Simulation summary

ZnCuS2 (No. 115) / DFT-LDA (remark: doubtful: the cell and its end members may not have kept one structure) / energy of mixing from ZnS and CuS in the F-43m structure 47.72 meV/atom